Calculated properties

Crystal, Symmetry, Case, Method, Remark, Result
4H-SiC, -, "complex formed by interstitial C and interstitial C, 4H polytype, charge +1, spin 1/2, about Cs symmetry, nucleus: Si with 5 C at 1.78 to 2.06 Å and 2 Si at 2.64 Å, 1.78 Å from the atom with the most spin", DD-PBE0 on HSE06 geometries, -, Voronoi spin population of the atom 0.064 electrons
c-Si, -, "Nb interstitial, charge +1, spin 1, about C3v symmetry, nucleus: Si with 4 Si at 2.33 to 2.44 Å and 1 Nb at 2.49 Å, 2.49 Å from the atom with the most spin, mean of 3 alike", HSE06, sensitive to the k-mesh, Voronoi spin population of the atom 0.046 electrons; N_s↑ − N_s↓ in the atom's PAW sphere -0.004 electrons; integrated p spin density inside the atomic PAW sphere -0.008 electrons; d-projected spin magnetization within the atom's PAW sphere 0.015 electrons
ferroelectric orthorhombic HfO2, -, "complex formed by a C substitutional on O and a missing O atom, charge -1, spin 1/2, on the O site with 3 Hf at a mean 2.10 Å and the O site with 4 Hf at a mean 2.18 Å, about C1 symmetry, nucleus: Hf with 5 O at 2.09 to 2.22 Å and 1 C at 2.10 Å, 3.91 Å from the atom with the most spin", HSE06, this charge is never the stable one; the electron may be partly the host's own, Voronoi spin population of the atom 0.136 electrons; N_s↑ − N_s↓ in the atom's PAW sphere 0.001 electrons; integrated p spin density inside the atomic PAW sphere 0.003 electrons; d-projected spin magnetization within the atom's PAW sphere 0.054 electrons
zinc-blende SiGe, -, "H interstitial, an ordered alloy, charge 0, spin 1/2, about C3v symmetry, nucleus: Ge with 4 Si at 2.41 to 2.75 Å, with the most spin", DD-PBE0 on HSE06 geometries, this charge is never the stable one; probably depends on the cell's size; sensitive to the k-mesh, Voronoi spin population of the atom 0.126 electrons
diamond-cubic Ge, Fd-3m, "vacancy of Ge next to a vacancy of Ge, at the measured lattice, charge -2, spin 1, about C2h symmetry, nucleus: Ge with 4 Ge at 2.45 to 2.49 Å, 4.41 Å from the atom with the most spin, mean of 2 alike", HSE06, the ground state is unsure; probably depends on the cell's size, Voronoi spin population of the atom 0.015 electrons; N_s↑ − N_s↓ in the atom's PAW sphere 0.003 electrons; integrated p spin density inside the atomic PAW sphere 0.003 electrons; d-projected spin magnetization within the atom's PAW sphere 0.001 electrons
hafnon (HfSiO4), -, "missing Hf atom, charge +2, spin 1, about C2 symmetry, nucleus: Hf with 8 O at 2.11 to 2.29 Å, 4.23 Å from the atom with the most spin, mean of 2 alike", r2SCAN on HSE06 geometries, the state is in doubt, Voronoi spin population of the atom 0.000 electrons
β-Si3N4, P63/m, "C on Si's site next to a vacancy of Si, charge 0, spin 1, about C1 symmetry, nucleus: Si with 4 N at 1.70 to 1.80 Å, 1.7 Å from the atom with the most spin", HSE06, the ground state is unsure, Voronoi spin population of the atom 0.003 electrons; N_s↑ − N_s↓ in the atom's PAW sphere -0.004 electrons; integrated p spin density inside the atomic PAW sphere -0.006 electrons; d-projected spin magnetization within the atom's PAW sphere 0.009 electrons
rutile SnO2, "P42/mnm, no. 136", "missing O atom, charge +1, spin 1/2, about C2v symmetry, nucleus: Sn with 6 O at 2.05 to 2.09 Å, 4.82 Å from the atom with the most spin, mean of 4 alike", r2SCAN on HSE06 geometries, -, Voronoi spin population of the atom 0.002 electrons
zinc-blende GaP, "F-43m, no. 216", "missing Ga atom, charge 0, spin 3/2, about Td symmetry, nucleus: Ga with 4 P at 2.36 Å, 7.16 Å from the atom with the most spin, mean of 4 alike", HSE06, -, Voronoi spin population of the atom 0.000 electrons
α-quartz SiO2, "P3221, no. 154", "vanadium substitutional on Si, charge -1, spin 1, about C2 symmetry, nucleus: Si with 4 O at 1.61 to 1.62 Å, 4.39 Å from the atom with the most spin, mean of 2 alike", HSE06, -, Voronoi spin population of the atom 0.000 electrons
alpha-Al2O3, R-3c, "La on Al's site, charge +1, spin 1/2, about C1 symmetry, nucleus: La with 10 O at 2.14 to 3.05 Å, part of the defect, 4.12 Å from the atom with the most spin", HSE06, -, Voronoi spin population of the atom 0.030 electrons; N_s↑ − N_s↓ in the atom's PAW sphere 0.003 electrons; integrated p spin density inside the atomic PAW sphere 0.020 electrons; d-projected spin magnetization within the atom's PAW sphere 0.008 electrons; f-electron spin density integrated over the atomic PAW sphere 0.002 electrons